The (Mg_Si + Ti_Si) complex in β-silicon nitride (charge -1, spin 1/2, about C1 symmetry, nucleus: Ti with 4 N at 1.77 to 1.91 Å, part of the defect, 4.59 Å from the atom with the most spin) was studied in PBEsol on HSE06 geometries (remark: not checked against measurements), where its ⁴⁷Ti quadrupolar coupling constant equals -28.8 MHz. Within PBEsol on HSE06 geometries, Mo_Ti in rutile titanium dioxide (charge 0, spin 1, about C2h symmetry, nucleus: Ti with 6 O at 1.93 to 1.98 Å, 3.58 Å from the atom with the most spin, mean of 2 alike) (remark: not checked against measurements) is found to have a ⁴⁷Ti quadrupolar coupling constant of -10.8 MHz. Within r2SCAN on HSE06 geometries, the (Ti_Hf + N_i) complex in monoclinic hafnium oxide (charge +2, spin 1/2, about C1 symmetry, nucleus: Ti with 7 O at 1.88 to 2.22 Å and 1 N at 2.59 Å, part of the defect, 2.59 Å from the atom with the most spin) (remark: not checked against measurements) is found to have a ⁴⁷Ti quadrupolar coupling constant of -34.5 MHz.